r2SCAN+U gives MnTlCl3 [#62] (remark: the magnetic order is undecided) a largest site-resolved magnetic moment of 4.45 Bohr magnetons, a saturation magnetisation μ_0M_s of 0.00 T and an energetic preference for ferromagnetism over the lowest-lying alternative ordering of 0.0 meV per magnetic atom. In experiments on MnTlCl3 (phase not stated), the ordered moment is 4.7 μB (for Mn, 4.2 K, neutron diffraction).

r²SCAN predicts that CoTiP [#62] has a bulk modulus B of 226 GPa.